a-InGaZnO4 (cooling rate 270 K/ps), 96 O atoms, pristine structure from quench run 6 by r2SCAN with semicore states (remark: such values missed their lab check; a learned potential made the glass) -> mean size of the quadrupole coupling C_Q of ¹⁷O (over all) 3.80 MHz, mean size of the quadrupole coupling C_Q of ¹⁷O (over the 48 bonded to 3 metals) 4.77 MHz, mean size of the quadrupole coupling C_Q of ¹⁷O (over the 47 bonded to 4 metals) 2.79 MHz